Computed values

YPtAg, (010)-oriented slab, ~14 Å thick, indexed on the ordered crystal's axes, outermost Y replaced by Lu
functional: GGA-PBEsol
electronic density of states near the Fermi level (within about 0.2 eV): 0.421 states/eV per atom

BaMgAg, (001) film, about 9 Å thick (on the ordered crystal's own axes), with Sr for the outermost Ba
functional: GGA-PBEsol
remark: doubtful
electronic density of states near the Fermi level (within about 0.2 eV): 0.664 states/eV per atom